Calculated properties

Compound & Symmetry & Case & Theory & Remark & v$_F$ (Fermi-surface average) [×10⁵ m/s] \\
\hline
La$_3$Ge$_3$Cl$_2$ & C2/m & r2SCAN-relaxed structure, b < c < a & r2SCAN+SOC & without dispersion, so weakly bound layers or chains may lie too far apart & 3.60 \\
BaCd$_2$ intermetallic & Imma & relaxed using the r2SCAN functional, a the shortest axis and c the longest & PBEsol & - & 4.82 \\
Rb$_2$Hg$_7$ intermetallic & P-3m1 & r²SCAN geometry & LAK & - & 6.79 \\
YIr$_2$Si$_2$ (yttrium iridium silicide) & I4/mmm & r²SCAN geometry & r²SCAN & - & 6.88 \\
D022-TiGa$_3$ & - & r²SCAN geometry & LAK & - & 7.04 \\
LaNiPO & P4/nmm & r2SCAN structure & r2SCAN+SOC & - & 5.51 \\
NbReSi (niobium rhenium silicide) & Ima2 & r2SCAN-optimized geometry with lattice parameters c < a < b & LAK & - & 2.57 \\
Rh3InPbS2 & R-3m & r2SCAN structure & HSE06 & - & 4.42 \\
CaZnGe & P63/mmc & r2SCAN structure & LAK & its Fermi surface is small, so slight doping could change this greatly & 4.27 \\
Li$_2$PtH$_2$ (lithium platinum hydride) & Immm & relaxed using the r2SCAN functional, a the shortest axis and c the longest & LAK & - & 11.1 \\
SrMgPt intermetallic & Pnma & r2SCAN-optimized geometry with lattice parameters b < a < c & r2SCAN+SOC & - & 6.10 \\